DFT results

Y-doped layered hexagonal Ga0.75Sc0.25N (12.5% of cation sites, layers held flat), fully relaxed Ga30Sc12Y6N48 supercell, one special quasi-random structure by DFT-LDA (remark: not checked against measurements) => lattice parameter a 3.473 Å, unit-cell dimension along the c axis 4.566 Å
N_O in amorphous In-Ga-Zn-O (In:Ga:Zn = 3:2:1), charge +1, as N bonded to an O, with O bonded to In at 2.26 Å, In at 2.38 Å, and N bonded to Ga at 1.93 Å, Ga at 1.98 Å, In at 2.26 Å by r²SCAN (remark: a learned potential made the glass) => O–N bond distance 1.500 Å, harmonic frequency of the defect's highest localized mode with the host clamped 799 1/cm, q_Bader of that O -0.86 e, q_Bader of that N -0.90 e
HCl/β-Si3N4(10-10) (1.5 molecules nm⁻² adsorbed on the clean surface), 1.32 nm² supercell by RPBE//r2SCAN+rVV10 (remark: a rebuilt layer, which a real surface needn't reach) => vacuum potential energy step change from the unmodified surface, relative to the deep-slab potential -0.38 eV
aqueous complex formation ([Co(H2O)6]^2+ + H2PO2^- = [Co(H2PO2)(H2O)5]^+ + H2O), ligand, in any protonation state: hypophosphite by ωB97M-V/C-PCM//B3LYP-D4 with no outer waters (remark: the same calculation in ωB97M-V/SMD missed its lab check) => lg K for complex formation at 25 °C 10.3
amorphous SiO2 surface with an OH density of 4.1 nm⁻², reaction O-H* + HfCpCl3 → O-HfCl3* + CpH (HfCpCl3 = trichloro(cyclopentadienyl)hafnium) at a full inhibitor layer of (dimethylamino)trimethylsilane (bound by SiMe3(NMe2) + H* → SiC3H9* + C2H7N; 2.8 per nm²), surface cell area 1.45 nm² by r2SCAN+rVV10 (remark: one patch of a glass that a learned potential made; the slab has a lower form) => reacting H–C bond distance at the saddle point 1.30 Å, reacting Hf–O bond distance at the saddle point 2.17 Å, reacting O–H bond distance at the saddle point 1.41 Å, smallest of 5 reacting Hf–C interatomic distances at the saddle point 2.51 Å, TS Hf–C distance (reacting, longest of 5) 2.64 Å
SF6/chlorinated m-HfO2(-111) with 2.3 terminal + 6.9 bridging Cl nm⁻², molecular adsorbate, areal density 0.76 nm⁻² by r2SCAN+rVV10 (remark: not checked against measurements) => Ead (negative values indicate attraction to the surface) -0.27 eV
gas-phase dissociation MoCl3(OtBu) → MoCl2(OtBu) + Cl by B2GP-PLYP-D3(BJ)//ωB97X-D3(BJ) (remark: not checked against measurements) => BDE at 0 K 3.50 eV
gas-phase dissociative electron attachment e⁻ + WO2H(OiPr) → WO2(OiPr) + H⁻ by B2GP-PLYP-D3(BJ)//ωB97X-D3(BJ) (remark: not checked against measurements) => thermodynamic energy threshold E_thr at 0 K 2.94 eV
one Cr atom on substrate-free monolayer 1H-TaS2 with an isolated O_S point defect in the top S sublayer by RPBE on rev-vdW-DF2 geometries (remark: not checked against measurements) => through-sheet diffusion barrier from above, starting at the landing site 2.75 eV, energy barrier for penetration through the sheet from below, measured from the landing site 2.80 eV
gas-phase dissociative ionization e⁻ + SiI(NMe2) → SiI⁺ + NMe2 + 2 e⁻ by r2SCAN-D4//ωB97X-D3(BJ) (remark: not checked against measurements) => thermodynamic energy threshold E_thr at 0 K 11.01 eV
polar ZrO2 (Pca2_1, No. 29) with 12.5% overall cation-site La occupancy built up by successively filling adjacent cation layers parallel to the bc plane and 3.12% of the O positions left empty to compensate, fully relaxed Zr28La4O62 supercell by r2SCAN+rVV10 (remark: not checked against measurements; a more distorted form of the stress-free polar phase is lower) => B_VRH 175 GPa, G_VRH 75 GPa
NH3/Ir(111) by rev-vdW-DF2 => d_min(N–Ir), adsorbate N to surface Ir 2.15 Å, length of the longest N-H bond within the adsorbed species 1.03 Å
fcc Rh(111) / melt-quenched W2C (≈ 10 Å) / fcc Rh(111) trilayer, selected as lowest-energy of 3 small samples, stacking from the bottom, close-packed rows parallel, aligned leads by RPBE (remark: the same calculation in r2SCAN missed its lab check; a learned potential made the glass) => rigid work of separation at the weakest rigid cut 2.94 J/m², relaxed work of separation at the weakest rigid cut 2.41 J/m², rigid work of adhesion of the bottom Rh/W2C interface 4.75 J/m², rigid work of adhesion of the W2C/top Rh interface 4.55 J/m²
gaseous SiF2(NHMe), name: difluoro(methylamido)silicon by ωB97M-V without VV10//ωB97X-D3(BJ) (remark: not checked against measurements) => isotropic static electronic polarizability 7.56 Å³
CuBe (#221), r2SCAN lattice parameters and atomic positions by LAK + Boltzmann transport with a constant mean free path (remark: not checked against measurements) => transverse orbital magnetoresistance Δρ/ρ at Bλ = 100 T nm (averaged over three axes) 0.27 %, transverse orbital magnetoresistance Δρ/ρ at Bλ = 1000 T nm (averaged over three axes) 9.5 %, orbital Δρ/ρ (B ∥ I, three-axis average, Bℓ = 100 T nm) 0.089 %, orbital Δρ/ρ (B ∥ I, three-axis average, Bℓ = 1000 T nm) 5.0 %
gaseous BiH, name: bismuth monohydride by PBE0-D3(BJ)//ωB97X-D3(BJ) => adiabatic IE 8.13 eV
dissociation of gas-phase SnF2Cl2⁺ into SnF2Cl⁺ and Cl by ωB97M-V//ωB97X-D3(BJ) (remark: not checked against measurements) => reaction energy for dissociation at 0 K 1.12 eV
added lanthanum atom in amorphous SiOₓ at x = 1.5, in charge state +2, EF = (E_VBM + E_CBM)/2, averaged over the most favourable site per cell by r2SCAN+rVV10 on r2SCAN geometries (remark: not checked against measurements; the glass is a bond-switching model; the glass settled further in some cells) => dissolution energy relative to bulk La 0.66 eV, solution energy relative to a free La atom -3.56 eV
the gas-phase reaction Pd(PF3)2 → Pd(PF3) + PF3 by a collision-limit estimate on PBE0-D3(BJ) (remark: not checked against measurements) => log10 of an upper bound on the high-pressure rate constant in s⁻¹ at 200 °C 3.3, log10 of an upper bound on the high-pressure rate constant in s⁻¹ at 300 °C 5.8, log10 of an upper bound on the high-pressure rate constant in s⁻¹ at 400 °C 7.5
N-Ga2Al dangling bond near the polar Al0.25Ga0.75N/Si3N4 interfaces, 1.0 Å into the Al0.25Ga0.75N from interface 2, the N face, (000-1), of Al0.25Ga0.75N against Si3N4, total charge +1, reaction: N-H + H on an anion → bare N + H2 by HISS (remark: one path at one site in one model; the bonds that change differ from those named; the end was held apart, and is no minimum; the H2 is bound to the site; a doubtful saddle; no saddle lies above both ends; more than one step, with one saddle converged; a lower spin state wasn't relaxed; not checked against measurements) => activation energy for the reverse reaction, Ea,r 0.00 eV
dissociative electron attachment to gas-phase TaHF3 yielding H⁻ and TaF3 by ωB97M-V//ωB97X-D3(BJ) (remark: not checked against measurements) => thermodynamic energy threshold E_thr at 0 K 1.80 eV
wurtzite GaN with Be on 6.25% of the cation sites and compensating vacancies on 2.08% of the N sites, stress-free, one quasi-random Ga45Be3N47 cell, single domain by HSE (remark: not checked against measurements) => 33 component of the piezoelectric stress tensor e 0.76 C/m², 31 component of the piezoelectric stress tensor e -0.37 C/m², 15 component of the piezoelectric stress tensor e -0.26 C/m², effective piezoelectric stress coefficient e31,f of a clamped film -0.56 C/m²
the gas-phase dissociation Cu(OMe)2⁻ → Cu(OMe) + OCH3⁻ by ωB97M-V//ωB97X-D3(BJ) (remark: not checked against measurements; the double hybrid and the other functionals disagree) => reaction energy for dissociation at 0 K 3.55 eV
gaseous BBr3(py), name: tribromo(pyridine)boron by ωB97M-V//ωB97X-D3(BJ) => Br 4p AO contribution to the ionized MO (vertical ionization) 100 %, rms radius of the orbital vacated by ionization without geometry relaxation 2.3 Å
gas-phase reaction ZnCl(dmp) → ZnCl + dmp, dmp: 3-dimethylaminopropyl by a collision-limit estimate on r2SCAN-D4//PBE0-D3(BJ) (remark: not checked against measurements) => log10 of an upper bound on the high-pressure rate constant in s⁻¹ at 200 °C -16.5, log10 of an upper bound on the high-pressure rate constant in s⁻¹ at 300 °C -10.2, log10 of an upper bound on the high-pressure rate constant in s⁻¹ at 400 °C -5.8
gas-phase DI process e⁻ + InBr3(CO) → 2e⁻ + InBr3⁺ + CO by B2GP-PLYP-D3(BJ)//ωB97X-D3(BJ) (remark: not checked against measurements) => thermodynamic energy threshold E_thr at 0 K 10.47 eV
SiH3(NiPr2) on clean NiAl(110), molecular adsorbate, areal density 1.08 nm⁻² by r2SCAN+rVV10 (remark: partly dissociated, with a bond stretched by over 18%) => d_min(Si_ads-Ni_surf) 2.28 Å, d_min(H_ads-Ni_surf) 1.53 Å, largest change in Si–H bond distance upon adsorption 0.276 Å, largest change in Si–N bond distance upon adsorption 0.032 Å, largest change in C–N bond distance upon adsorption 0.019 Å
Ca2MgPd2 (#71) by r2SCAN with spin–orbit coupling + Boltzmann transport (remark: the same calculation in r2SCAN missed its lab check) => a-axis phonon-limited resistivity at 673 K 14.2 μΩ cm, ρb(673 K), phonon-limited 17.0 μΩ cm, electrical resistivity due to phonon scattering at 673 K, current along c 21.0 μΩ cm, average electrical resistivity over crystal directions at 673 K, phonon scattering only 17.0 μΩ cm
amorphous InGaZnO4, O atom (bonded to 2 In and 2 Ga; 2.86 Å from the defect) (the higher in coupling of 2 such) at an O vacancy holding one H (charge -1; as H on metal; the missing O was bonded to 3 In and 1 Zn; nearest metals Zn at 1.5 Å, Zn at 1.7 Å, Zn at 1.8 Å, Zn at 2.4 Å and Zn at 3.2 Å) by r²SCAN (remark: such values missed their lab check; a learned potential made the glass; metals trap two of the electrons, and in HSE06 such forms are almost never as stable as charge +1; includes a lasting rearrangement of the glass) => oxygen-17 quadrupolar coupling C_Q 2.26 MHz, electric field gradient asymmetry parameter 0.42
gaseous Ru(tmm)(CO)2, tmm: trimethylenemethane by ωB97X-D3(BJ) => molecular dipole moment 1.52 D
β polymorph of Ga2O3 (C2/m) with 6.3×10²⁰ fluorine atoms per cm³ in place of 1.11% of its oxygen atoms, periodic array of neutral dopants, site beside 3 Ga (1 of them tetrahedral), at the undoped r2SCAN lattice, site symmetry m by r²SCAN (remark: not checked against measurements; another form is close in energy, and other methods may prefer it) => difference in Fermi level depth in the conduction band (with SOC minus without, undoped host, rigid bands, equal electron count) 0.000 eV
reaction CCHC* → CHC* + C* on Si-terminated HfSi(210) (axes b < c < a) by harmonic transition-state theory on optB88-vdW//rev-vdW-DF2 (remark: the same calculation in rev-vdW-DF2 missed its lab check on barriers; the surface itself rearranges) => 300 °C reverse rate constant per site at unit coverages, log10(k/s⁻¹) 5.0